At the DFT-r2SCAN level, the 11 O atoms (those within 4 Å of the defect) at an O vacancy (charge 0; the missing O was bonded to 1 Ga and 2 Zn; nearest metals Zn at 1.4 Å, Zn at 1.6 Å, Ga at 1.6 Å, Zn at 3.5 Å and Ga at 3.6 Å) in InGaZnO4 in a low-density amorphous state at 5.24 g/cm³ (remark: not checked against measurements; a learned potential made the glass) shows an initial-state ⟨EB(defect) − EB(no defect)⟩ for the O 1s level of the same atoms of 0.01 eV.